Computed values

[rev-vdW-DF2] atomic H adsorbed on Si-terminated NbSi2(10-12) precovered with 11.7 Si per nm², 1.53 nm² cell (remark: the layer has a lower arrangement that the search missed): shortest H–Si bond length between adsorbate and surface = 1.50 angstrom
[rev-vdW-DF2] atomic H on Mo3Si(110), Si termination, precovered by 17.7 Si per nm², surface cell area 1.35 nm² (remark: the surface itself rearranges; the layer rearranges into a lower form than its reference; the search may have missed a lower arrangement of the layer): shortest H–Si bond length between adsorbate and surface = 1.52 angstrom
[rev-vdW-DF2] atomic H adsorbed on Si-terminated tetragonal MoSi2(112) precovered with 4.0 PF3 per nm², 1.24 nm² cell (remark: the surface itself rearranges; the layer rearranges into a lower form than its reference; an adsorbed state may be short-lived; the layer has a lower arrangement that the search missed; the search may have missed a lower arrangement of the layer): shortest H–Si bond length between adsorbate and surface = 1.51 angstrom